Computed values

tetragonal MnCo$_{4}$Ni$_{3}$ (P-4m2), uniaxial [001] strain of -1% | MEAM (force field) | E$_{strain}$ 0.528 meV/atom | uniaxial stress (+ tensile, − compressive) -1.520 GPa